Crystal & Space group & Method & Formation energy [eV per atom] \\
\hline
Mg7In2 & P-31m & r2SCAN meta-GGA & -0.1 \\
TiPtSi & F$\bar{4}$3m & r2SCAN+rVV10 & -1.0 \\
ZnAlPS & R3m & r2SCANh & -0.9 \\
RbKTa2Te2O12 & Imm2 & r2SCAN meta-GGA & -2.1 \\